First-principles data

orthorhombic MoWNb₂S₄Se₄ in No. 25
functional: r²SCAN
electronic DOS in a window of about ±0.4 eV centered on the Fermi energy: 0.439 states/eV per atom